| crystal | symmetry | system | method | remark | result |
|---|---|---|---|---|---|
| cassiterite (tin dioxide) | - | mercury replacing tin (Hg<sub>Sn</sub>), charge +1, spin 1/2, about C2h symmetry, nucleus: O with 1 Hg at 2.04 Å and 2 Sn at 2.11 Å, 3.01 Å from the atom with the most spin, mean of 2 alike | PBEsol on HSE06 geometries | - | ¹⁷O isotropic hyperfine coupling constant -8.18 MHz; axial component of the ¹⁷O hyperfine tensor, (A∥ − A<sub>iso</sub>)/2 -5.25 MHz; ¹⁷O nuclear quadrupole coupling e²Qq/h -10.1 MHz; atomic spin population (Voronoi partitioning) 0.030 electrons |
| non-crystalline In–Ga–Zn oxide with [In]:[Ga]:[Zn] = 3:2:1 | - | nearest metal to an H on metal at an O vacancy holding one H (charge +1) | r²SCAN ΔSCF | not checked against measurements; a learned potential made the glass; without the cell's charged background, about 0.2 eV higher per unit of positive charge; some sites include a lasting rearrangement of the glass | Ga 2p BE shift vs. the defect-free film's Ga mean (average of 13 Ga sites) 0.11 eV; minimum Ga 2p core-level binding-energy shift over 13 Ga sites (relative to the Ga mean in the defect-free film) -0.45 eV; highest Ga 2p core-level shift among 13 Ga sites, relative to the mean Ga 2p binding energy of the defect-free film 0.46 eV; relative Ga 2p binding energy (Ga mean in the defect-free film set to zero), mean across the 7 sites with 3 O + 1 H coordination 0.17 eV; relative Ga 2p binding energy (Ga mean in the defect-free film set to zero), mean across the 6 sites with 4 O + 1 H coordination 0.05 eV; In 3d BE shift vs. the defect-free film's In mean (average of 10 In sites) 0.09 eV |
| clean (001)-oriented monoclinic HfO<sub>2</sub> surface | - | surface Hf atom (bonded to 4 O and 2 H, and to Si of the adsorbate; 0.8 Å below the adsorbate-free surface's top heavy atom) beside intact adsorbed trisilylamine, coverage = 0.95/nm2 | r²SCAN on r²SCAN+rVV10 geometries | the surface is metastable, as it has a lower form; at best metastable, as a reacted form is lower; a bond of the surface opens | ground-state q<sub>Bader</sub>(Hf) 2.45 e; net Bader charge of the core-ionized hafnium atom, core-hole charge included 2.53 e |
| β-gallium oxide | C2/m, #12 | molybdenum replacing gallium (Mo<sub>Ga</sub>), charge +2, spin 1/2, on the Ga site with 6 O at a mean 2.00 Å, about Cs symmetry, nucleus: O with 1 Mo at 1.91 Å and 2 Ga at 1.93 Å, 1.91 Å from the atom with the most spin | HSE06 hybrid DFT | - | ¹⁷O isotropic hyperfine coupling constant 3.38 MHz; axial component of the ¹⁷O hyperfine tensor, (A∥ − A<sub>iso</sub>)/2 1.98 MHz; ¹⁷O nuclear quadrupole coupling e²Qq/h 3.81 MHz; electric field gradient asymmetry parameter 0.14; atomic spin population (Voronoi partitioning) -0.012 electrons; s-orbital spin population in the atom's PAW sphere -0.001 electrons |
| H-terminated Si(110) (one H per surface Si atom) | - | etch step (*Si)SiH3 + *Si-H → *Si-*Si + SiH4(g) (SiH4 leaving, with a neighbour's H; once the site has reacted with 2 H2), 1.25 nm² slab model | r²SCAN+rVV10 | this method missed its lab check on desorption; may include the relief of strain in an etched pit | reaction energy E<sub>rxn</sub> with the separated products as the final state 0.14 eV; desorption energy E<sub>des</sub> of the volatile product 0.22 eV |
| clean rhenium (0001) surface | - | ordered monolayer of the thiol C10H5F17S (R-SH → RS* + ½ H2, R = 1H,1H,2H,2H-perfluorodecyl), molecules packed at 3.81 per nm², 1 to a cell | r²SCAN+rVV10 on rev-vdW-DF2 geometries | not checked against measurements | reaction energy per molecule relative to the uncoated surface and gas-phase molecules (negative = favorable) -3.09 eV; work function Φ of the uncoated substrate 5.19 eV |
| Si₂Ge-back-bonded Ge dangling bond near the interface of SiO<sub>2</sub> with strain-free Si<sub>0.75</sub>Ge<sub>0.25</sub>(001) | - | 1.4 Å into the Si0.75Ge0.25 from interface 1, total charge +1, reaction: Ge-H + H on an anion → bare Ge + H2 | r2SCAN meta-GGA | one path at one site in one model; the reactants have a lower arrangement; the same calculation in HSE06 missed its lab check | E<sub>a</sub>,fwd 0.05 eV; energy difference between final and initial states, E<sub>f</sub> − E<sub>i</sub> -0.28 eV |
| alpha-quartz germanium dioxide | P3<sub>1</sub>21, #152 | vacancy on the germanium sublattice (V<sub>Ge</sub>), total magnetization (μB): 0 for q = 0, 1 for q = -1, metastable minimum for q = 0 | r2SCAN meta-GGA | a lower electronic state was found; it has rearranged away from the named sites; one charge is never the lowest (negative U); from an extrapolated curve; such values missed their lab check | Franck–Condon energy E<sub>FC</sub> in final charge state -1, from the ground-state geometry of initial charge state 0 3.44 eV |